First-principles data

| formula | symmetry | functional | remark | electron band mass [m0] |
|---|---|---|---|---|
| LiO4Rb7 | P-43m | MGGAC | - | 0.43 |
| BaO6Pd2Ra | P3m1 | MS1 | - | 1.64 |
| Ag2S3TeTiZn | Cm | HSE | - | 1.22 |
| MgAu2GeS4 | I-4 | PBEsol+D3(BJ) | doubtful: the gap is so narrow that the bands may be inverted | 0.07 |
| K2MgZrS4 | P2/m | mBJ | doubtful | 0.84 |
| K3S2SbSe2 | Fmm2 | WC | doubtful | 0.46 |
| AlB2InP4 | Pmm2 | GGA-PBEsol | doubtful | 0.47 |
| Al3GaGeAs2Se | Cm | GGA-PBEsol | - | 0.34 |
| CsRbNaP | P63mc | GGA-PBEsol | - | 0.14 |
| BaO6Pb2Sr | I-42m | TASK | - | 0.29 |
| Rb2Ra2S2O | Cm | r2SCAN+D4 | - | 0.43 |
| AlCu2GaS3Se | P1 | GGA-PBEsol | - | 0.15 |
| IrMgTlZr | F-43m | TM | - | 1.07 |
| S7SeSn3Zr | P3m1 | rVV10 | - | 0.58 |
| AlCuMgTe4Zn | I-4 | EV93 | - | 0.17 |
| N6NbTaZn4 | Cm | r2SCAN+D3(BJ)-ATM | - | 0.74 |
| Al4P3As | P-4m2 | LDA (VWN) | - | 0.31 |
| TiP2S6 | R3 | MN15-L | - | 1.63 |
| GaInK2O4 | P2/m | TASK | - | 0.41 |
| BiS6Sb2Sc | R3m | r2SCAN+D3(BJ)-ATM | - | 0.27 |
| InN2Sc | P4/nmm | M06-SX | - | 0.34 |
| CuPS4 | P-1 | rVV10 | doubtful | 0.72 |
| Cl4InNa2Tl | P2/m | r2SCAN+rVV10 | doubtful | 0.62 |
| Cd4MgS5 | I-4m2 | r²SCAN | - | 0.19 |